Computed values

1. AlGa₂Mg₆LiTe₉ (P2/c, #13): r2SCAN+rVV10 bulk modulus 38 GPa
2. KAl2GeAs (P3m1): r2SCAN+rVV10 bulk modulus 45 GPa
3. Ti₄Co₃CaO₁₂ (R3, #146): r2SCAN+U bulk modulus 208 GPa
4. Mg31NiO32 (R-3m): r2SCAN+U bulk modulus 168 GPa
5. RhCoFe₄ (P3m1, #156): r2SCAN bulk modulus 203 GPa
6. Os₃Ru₂Re₉W (P6̄2m, #189): r2SCAN bulk modulus 378 GPa
7. Pd₄Sr₅S (Immm, #71): r2SCAN bulk modulus 44 GPa
8. Cs2Ba3O (Pmmn): r2SCAN bulk modulus 4 GPa
9. H₃O₄N (R3c, #161): r2SCAN+rVV10 bulk modulus 18 GPa
10. Pt₂CoKO₆ (P3̄1m, #162): r2SCAN+U bulk modulus 67 GPa
11. Sr3SnI2 (C2/c): r2SCAN+rVV10 bulk modulus 23 GPa
12. Ni3Be3P (R3m): r2SCAN bulk modulus 176 GPa
13. AgCsF₂ (P4/mmm, #123): r2SCAN bulk modulus 37 GPa
14. V2B2N2(BF4)F3 (P312): r2SCAN+U+rVV10 bulk modulus 45 GPa
15. TlBaLaSi3O9 (P-1): r2SCAN bulk modulus 62 GPa
16. Tl2CoMnO6 (P21/c): r2SCAN+U bulk modulus 174 GPa